First-principles data

At the DFT (r2SCAN) level, Ga6NSb3As2 [Pm] shows an average distance d_avg from Sb to the 4 nearest atoms of 2.598 Å.

At the DFT (r2SCAN) level, In6P4SbAs [C222, No. 21] shows an average distance d_avg from Sb to the 4 nearest atoms of 2.764 Å.

According to hybrid DFT (HSE06), Ir4SbAs3Te4 [P1, No. 1] has an average distance d_avg from Sb to the 4 nearest atoms of 2.616 Å.

According to DFT (r2SCAN), Cu8In6Sn6Bi3Sb [Pm, No. 6] has an average distance d_avg from Sb to the 4 nearest atoms of 2.742 Å and an average distance d_avg from Bi to the 4 nearest atoms of 2.879 Å.

At the DFT (PBEsol) level, ordered ZnSiP0.5Sb1.5 [C2, No. 5] shows an average distance d_avg from Sb to the 4 nearest atoms of 2.599 Å.

According to DFT (r2SCAN), Be4Si4SbNAs6 [P1, No. 1] has an average distance d_avg from Sb to the 4 nearest atoms of 2.412 Å.

According to hybrid DFT (HSE06), ordered AlSb0.75P0.25 [Imma, No. 74] has an average distance d_avg from Sb to the 4 nearest atoms of 2.656 Å.

According to hybrid DFT (HSE06), B8P2As2Bi3Sb [Pm, No. 6] has an average distance d_avg from Sb to the 4 nearest atoms of 2.221 Å and an average distance d_avg from Bi to the 4 nearest atoms of 2.277 Å.

At the hybrid DFT (HSE06) level, Ga5Sb2AsSe3 [Pmm2] shows an average distance d_avg from Sb to the 4 nearest atoms of 2.620 Å.

At the hybrid DFT (HSE06) level, Ba2Mg4SbAsBi2 [Cm] shows an average distance d_avg from Sb to the 4 nearest atoms of 2.916 Å and an average distance d_avg from As to the 4 nearest atoms of 2.775 Å.

At the DFT (r2SCAN) level, ordered In0.25Ga0.25Al0.5P0.5Sb0.25As0.25 [Cm, No. 8] shows an average distance d_avg from Sb to the 4 nearest atoms of 2.642 Å and an average distance d_avg from As to the 4 nearest atoms of 2.517 Å.

At the hybrid DFT (HSE06) level, ordered Ga0.4Al0.6Sb [Cm, No. 8] shows an average distance d_avg from Sb to the 4 nearest atoms of 2.667 Å.

At the hybrid DFT (HSE06) level, In2Al2PSbAs2 [Cmm2] shows an average distance d_avg from Sb to the 4 nearest atoms of 2.680 Å.

At the DFT (r2SCAN) level, Ba2Mg2BiSbH2 [P21/m] shows an average distance d_avg from Sb to the 4 nearest atoms of 2.899 Å.

At the hybrid DFT (HSE06) level, InGaAl4SbAs5 [Cm] shows an average distance d_avg from Sb to the 4 nearest atoms of 2.605 Å and an average distance d_avg from As to the 4 nearest atoms of 2.510 Å.